Simulation summary

Crystal & Symmetry & System & Functional & Remark & Result \\
\hline
HfO2 & - & Sn migration by the interstitial mechanism, polar orthorhombic, charge 0 & HSE06 hybrid DFT & this method missed its lab check & migration barrier along [1 0 0] 1.54 eV \\
pentavanadium octasulfide (V5S8) & C2/m & Va_{S} migration, ion charge: -2, path: the easiest & r2SCAN on a learned potential's paths & - & barrier height for migration 1.36 eV \\
diamond-cubic carbon & - & Mn hopping between interstitial positions, charge state 0, unpaired electrons: 1 & RPA+ on r2SCAN's orbitals & If the spin changes on the way, to 3 unpaired electrons, the barrier in r2SCAN could be as low as 1.38 eV; If the spin changes on the way, to 3 unpaired electrons, the barrier in HSE06 could be as low as 0.82 eV & 3D migration barrier 1.90 eV \\
stannous bromide (SnBr2) & Pnma & v_{Br} migration, ion charge: -1, path: the easiest & HSE06 on a learned potential's paths & - & barrier height for migration 0.29 eV \\